Computed values

| formula | space group | case | method | remark | result |
|---|---|---|---|---|---|
| diamond (carbon) | - | substitutional magnesium atom neighboring a substitutional aluminum atom, ground-state structure at each charge state q | DD-r2SCAN | - | relaxation volume (charge 0) 16.3 Å³; slope of the formation energy with tensile biaxial strain in the (001) plane (charge 0, minimum over orientations) -894 meV/%; slope of the formation energy with tensile biaxial strain in the (001) plane (charge 0, maximum over orientations) -829 meV/%; slope of the formation energy with tensile strain under uniaxial stress along [110] (charge 0, minimum over orientations) -610 meV/%; slope of the formation energy with tensile strain under uniaxial stress along [110] (charge 0, maximum over orientations) -274 meV/% |
| SiH3 adsorbed on Si-terminated tetragonal MoSi2(112) precovered with 6.5 CH3 per nm² | - | 1.24 nm² cell | r2SCAN+rVV10//rev-vdW-DF2 | the same calculation in rev-vdW-DF2 missed its lab check on clean surfaces; the surface itself rearranges; the layer has a lower arrangement that the search missed; may include a further rebuilding of the surface | formation energy (against SiH4(g) and H2(g)) -0.43 eV; change in adsorption energy from the clean surface (positive if weaker) 0.42 eV |
| gallium zinc oxide (amorphous, 1 Ga per 2 Zn) | - | O atom (bonded to 4 Zn; 3.66 Å from the defect) at an O vacancy holding one H (charge -1; as H on metal; the missing O was bonded to 1 Ga and 3 Zn; nearest metals Ga at 1.7 Å, Zn at 1.9 Å, Zn at 2.1 Å, Zn at 2.3 Å and Ga at 3.5 Å) | LAK on r2SCAN geometries | such values missed their lab check; a learned potential made the glass; metals trap two of the electrons, and in HSE06 such forms are almost never as stable as charge +1 | quadrupole coupling C_Q of ¹⁷O 1.63 MHz |
| single Cd adatom on a free-standing pristine 1T-HfS2 monolayer | - | - | RPBE on r2SCAN+rVV10 geometries | not checked against measurements; may not be converged | barrier to pass through the sheet from where it lands 5.01 eV |
| Si(OSiH3)(OH)F–OSiH3 + H2O (aqueous Si–O cleavage assisted by H3PO4, SiO2 cluster model) | - | 3 additional explicit H₂O, etchant at 1 mol L⁻¹, associative reaction path | ωB97M-V/C-PCM//B3LYP-D4 | this method missed its lab check | Gibbs energy of the third intermediate relative to the separated reactants (adduct, 25 °C) 55.0 kJ/mol |
| freestanding (001)-oriented tetragonal HfO2 (P42/nmc) thin film with a thickness of 6 cation layers | - | hkl in the 3.6 × 3.6 × 5.2 Å cell setting, 1 HCl/25 Å² adsorbed on each face | r2SCAN on r2SCAN+rVV10 geometries | not checked against measurements; the film left that phase as it relaxed, and what it became depends on the search; sensitive to the arrangement of H | magnitude of the difference between its faces' vacuum levels 0.00 eV |
| α-aluminum oxide | R-3c, #167 | oxygen-site vacancy neighboring a substitutional lanthanum impurity at the aluminum site, charge +1, spin 1/2, about C1 symmetry, nucleus: Al with 5 O at 1.81 to 1.96 Å, with the most spin | HSE06 | the isotropic part lacks core polarization | principal ²⁷Al hyperfine value (smallest in size) 221 MHz; principal ²⁷Al hyperfine value (middle in size) 221 MHz; principal ²⁷Al hyperfine value (largest in size) 276 MHz |
| gallium zinc oxide (amorphous, 1 Ga per 1 Zn) | - | O atom (bonded to 2 Ga and 2 Zn; to 2 Ga and 1 Zn without the defect; 2.70 Å from the defect) at an O vacancy (charge +2; the missing O was bonded to 2 Ga and 1 Zn; nearest metals Zn at 1.5 Å, Ga at 2.1 Å, Ga at 2.9 Å, Zn at 3.1 Å and Ga at 3.3 Å) | HSE06 on r2SCAN geometries | such values missed their lab check; a learned potential made the glass; includes a lasting rearrangement of the glass | quadrupole coupling C_Q of ¹⁷O -3.60 MHz |
| F-43m BP host with silicon incorporated at 1.56% of the phosphorus lattice positions (6.7×10²⁰ cm⁻³) | - | without spin-orbit coupling, periodic arrangement of neutral dopant atoms, undoped bulk r2SCAN cell dimensions | HSE06 on r2SCAN geometries | not checked against measurements | Fermi level below the valence band edge (undoped host with as many holes in jellium) 0.234 eV |
| 4H-silicon carbide | - | fluorine in an interstitial position neighboring a substitutional phosphorus impurity at the silicon site, 4H polytype, charge +1, spin 1/2, on the quasi-cubic site of Si, about C1 symmetry, nucleus: Si with 4 C at 1.86 to 1.90 Å, 1.9 Å from the atom with the most spin | DD-PBE0 on HSE06 geometries | this charge is never the stable one | net spin on the atom (in its Voronoi cell) 0.001 electrons |
| gaseous InCl3(thf) | - | name: trichloro(tetrahydrofuran)indium | G0W0@ωB97X-D3(BJ)//ωB97X-D3(BJ) | not checked against measurements | binding energy of occupied level 14 (counted from the highest, with levels of like energy grouped) 21.0 eV; binding energy of occupied level 15 (counted from the highest, with levels of like energy grouped) 23.6 eV; binding energy of occupied level 16 (counted from the highest, with levels of like energy grouped) 23.7 eV; binding energy of occupied level 17 (counted from the highest, with levels of like energy grouped) 24.2 eV; binding energy of occupied level 18 (counted from the highest, with levels of like energy grouped) 25.1 eV; binding energy of occupied level 19 (counted from the highest, with levels of like energy grouped) 25.4 eV |
| zinc and titanium co-doped AlN, hexagonal BN-like polymorph with planarity enforced, 8.33% and 8.33% of cation sites respectively | - | on a wurtzite-phase (0001) template at +2% epitaxial strain, single quasirandom Al40Zn4Ti4N48 supercell | HSE06 on r2SCAN+rVV10 geometries | not checked against measurements | energy relative to the wurtzite film 221.9 meV per formula unit |
| alpha-quartz SiO2 | P3221 | S on O's site next to Sn on Si's site, net spin 1 μB at charge +3 and 0 μB at charge +2, in a metastable form at charge +3 | HISS | it has rearranged away from the named sites; one charge is never the lowest (negative U); an unsure charge correction; such barriers missed their lab check, and real ones can be far lower | classical capture barrier from the configuration-coordinate curves (hole capture at charge +2) 0.05 eV; Marcus capture barrier (hole capture at charge +2) 0.05 eV |
| a-InGaZnO (In:Ga:Zn = 3:1:2) | - | nearest metal to an H on metal at interstitial H (charge -1) | HSE06 ΔSCF on r2SCAN geometries | not checked against measurements; a learned potential made the glass; some sites aren't minima in HSE06; some sites include a lasting rearrangement of the glass; most sites probably have a lower form | scatter (1σ) of the core-level Ga 2p binding-energy shift (over 5 sites where that is Ga) 0.24 eV; scatter (1σ) of the core-level Zn 2p binding-energy shift (over 13 sites where that is Zn) 0.24 eV |
| (2×1)-reconstructed Si(100) carrying one Cl on every dimer atom | - | etch step (*Si)2(*SiCl)SiCl + Cl(g) → (*Si)(*SiCl)SiCl2 + *Si• (Cl• breaking the Si-Si back bond), 1.18 nm² surface cell | HSE06-D3(BJ)//r2SCAN+rVV10 with a CCSD(T) cluster correction | not checked against measurements; without the halogen atom's spin-orbit coupling | adsorption energy before reaction (negative if bound) -0.11 eV; reaction energy (from the separated reactants to the product) -1.16 eV |
| cleavage of the Si–O bond of a SiF2-O unit in the ring cluster SiF2O(SiH2O)4 (modelling SiO2) by H3PO4 in aqueous solution | - | 3 additional explicit H₂O, etchant at 1 mol L⁻¹, associative reaction path | r2SCAN-D4/SMD//B3LYP-D4 | this method missed its lab check | Gibbs energy of the product complex relative to the separated reactants (25 °C) 31.1 kJ/mol |